Pt2SSe3 (Pm), sheet, 1 layer; r²SCAN+rVV10; calculated band gap 1.6 eV
C1 N1 Nb2 (P-3m1, No. 164); GGA-PBEsol; formation energy -1.0 eV/atom
TaNbN2 (Pm), neutral N vacancy (next to 5 Ta), 24-atom cell; LDA; density of states within about 0.4 eV of the Fermi level 0.246 states/eV per atom
Ga2 In1 N4 Sc1(11-20) slab (P3m1, No. 156), 8.4-Å-thick slab; HSE; calculated band gap 2.4 eV